First-principles data

Task: estimate the HSE06 hybrid DFT result for monoclinic BiO3Sc [P21/c].
Answer: a-axis lattice constant 6.657 Å, cell parameter along the b axis 5.577 Å, unit-cell parameter c 7.685 Å, ρ_calc 7.122 g/cm^3, average nearest-neighbor distance 2.089 Å and ∠(a, c) of the conventional cell 99.23 degrees